According to r²SCAN, Cd3O8Sc2Si [Cm, No. 8] (fixed Cd3Ga2SiO8 cell) has an electron effective mass of 0.40 mₑ.